First-principles data

When a neutral Ta vacancy (site 2 of 3) in Ta3Mo [Pmma] (32-atom cell, Mo-rich) is calculated with DFT (PBEsol), the E_f is 3.36 eV.